Within PET-OMAD-S+D3(BJ) (machine-learned potential), ZnCa2NAs (P21/m, No. 11) is found to have a lowest Γ-point phonon frequency excluding acoustic modes (imaginary reported as negative) of 76.07 cm-1.
Within MACE-MPA-0 (machine-learned potential), Hf5MnRh4 (P4/mmm) is found to have a lowest Γ-point phonon frequency excluding acoustic modes (imaginary reported as negative) of 40.30 cm-1.
ZnFrAs (P-6m2, No. 187) was studied in PET-MAD-S 1.6 (machine-learned potential), where its lowest Γ-point phonon frequency excluding acoustic modes (imaginary reported as negative) equals 47.91 cm-1.
Within PET-OMat-S (machine-learned potential), NiNb8 (I4/mmm, No. 139) is found to have a lowest Γ-point phonon frequency excluding acoustic modes (imaginary reported as negative) of 110.3 cm-1.
Sc4Y (I4/mmm, No. 139) was studied in PET-OMAD-S (machine-learned potential), where its lowest Γ-point phonon frequency excluding acoustic modes (imaginary reported as negative) equals 82.44 cm-1.
Within PET-OMAD-S (machine-learned potential), ordered AlP0.5As0.5 (P-6m2, No. 187) is found to have a lowest Γ-point phonon frequency excluding acoustic modes (imaginary reported as negative) of 177.5 cm-1.
Ti5InBi2 (I4/mcm) was studied in SevenNet-0 (machine-learned potential), where its lowest Γ-point phonon frequency excluding acoustic modes (imaginary reported as negative) equals -31.05 cm-1.
WVNb2C3 (R3m, No. 160) was studied in PET-MAD-S 1.6 (machine-learned potential), where its lowest Γ-point phonon frequency excluding acoustic modes (imaginary reported as negative) equals 87.57 cm-1.
Within MACE-MPA-0 (machine-learned potential), Pt7MnGe2 (I4/mmm, No. 139) is found to have a lowest Γ-point phonon frequency excluding acoustic modes (imaginary reported as negative) of 59.12 cm-1.
ordered Mg0.5Hg0.5S (Pmc21, No. 26) was studied in SevenNet-0+D3(BJ) (machine-learned potential), where its lowest Γ-point phonon frequency excluding acoustic modes (imaginary reported as negative) equals 26.43 cm-1.
InGa4P4Sb (Imm2) was studied in PET-OMat-S+D3(BJ) (machine-learned potential), where its lowest Γ-point phonon frequency excluding acoustic modes (imaginary reported as negative) equals 47.82 cm-1.
Cu2Sr3Ge3 (Cmcm, No. 63) was studied in PBEsol, where its lowest Γ-point phonon frequency excluding acoustic modes (imaginary reported as negative) equals 45.80 cm-1.